First-principles data

OsSn2 in I4/mcm by r2SCAN meta-GGA => volume 19.8 Å³ per atom
cubic CoPt7 in Fm-3m, No. 225, biaxially strained by +1% in the (001) plane by DFT (PBEsol) (remark: doubtful) => net magnetic moment 0.48 μB per atom
monoclinic TaCl3Br in C2/m, No. 12 by evGW0@r2SCAN => calculated band gap 2.91 eV
tetragonal nickel niobate in P42/mnm, No. 136 by HSE12 => largest spin moment on one atom 1.779 μB
tetragonal C2HgN2 in I-42d, No. 122, +3% [110]/[001] shear strain by DSH => calculated band gap 8.56 eV
monoclinic CuAs3O8 in C2/m, No. 12 by DFT (PBEsol) => lowest optical phonon at the zone centre (negative if imaginary) 28.28 cm⁻¹
cubic C4H12Br4FeAs in F-43m, No. 216, at p = 1 GPa by r2SCAN+rVV10 => volume 13.8 Å³ per atom
hexagonal Ni3Sb in P63/mmc, No. 194 by DFT (PBEsol) => density of states within about 0.2 eV of the Fermi level 0.756 states/eV per atom, shear modulus (Hill average) 64.91 GPa, Young's modulus (Hill average) 175.1 GPa, elastic constant C11 287.3 GPa, elastic constant C12 142.9 GPa, elastic constant C13 143.5 GPa
MgFeSn in P4/nmm, spins up-down-up-down by r2SCAN meta-GGA => largest spin moment on one atom 2.622 μB, energy relative to the parallel start 151.6 meV per Fe atom
orthorhombic Sn2MgO3 in Pmn21, No. 31, biaxially strained by +2% in the (001) plane by LAK => calculated band gap 1.79 eV
trigonal CuScSe2 in P3m1, No. 156 by RPA@r2SCAN (remark: doubtful: it includes the strain energy of another functional's geometry) => formation energy -1.28 eV per atom
monoclinic Ag4Sn in C2/m, No. 12 by DFT (PBEsol) (remark: doubtful) => density of states within about 0.2 eV of the Fermi level 0.257 states/eV per atom
monoclinic AlGa3Sn4S4 in Pm, No. 6, at p = 4.5 GPa by rVV10 (remark: doubtful: the cells may differ in a second way, such as a distortion that only some of them made, so their differences needn't come from the stated change) => density 5.112 g/cm³, mean distance to the nearest neighbour 2.440 Å, shortest distance from Sn to its first shell of neighbours 2.685 Å, longest distance from Sn to its first shell of neighbours 2.748 Å, change in volume -11.68 %
Ca2MnO3 in Immm, +3.6% uniaxial strain along [010] by DFT (PBEsol) => largest spin moment on one atom 4.082 μB, energy relative to the unstrained cell 8.118 meV/atom, uniaxial stress, positive in tension 5.490 GPa
monoclinic RhAg3Cu4 in P2/m, No. 10 by DFT (PBEsol) => bulk modulus 157 GPa
L12 UIn3 by rVV10 (remark: not the ground state) => elastic Debye temperature 225.3 K [observed: Debye temperature 174 K (AuCu3 type, powder, 0 K, calorimetric, approximate, not corrected for antiferromagnetic contribution, low-temperature specific heat)]